an additional N atom in a-Ta2N (mean over cells) was studied in r2SCAN (remark: not checked against measurements; exchange with the host's own atoms wasn't searched, and may be easier; a learned potential made the glass), where its zero-point correction to the activation energy of permeation (from N2 gas) equals 0.00 eV and its zero-point correction to the activation energy of diffusion equals -0.03 eV.
an additional F atom in a-Ti35Si22N43 (mean over cells) was studied in r2SCAN (remark: not checked against measurements; a learned potential made the glass), where its zero-point correction to the activation energy of permeation (from F2 gas) equals 0.01 eV.